Calculated properties

According to DFT (PBE), Sc2InGaN4 (Pmm2) (remark: doubtful: it includes the strain energy of another functional's geometry) has an energy of mixing from ScInN2 and ScGaN2 in the Pmmn structure of 22.32 meV/atom.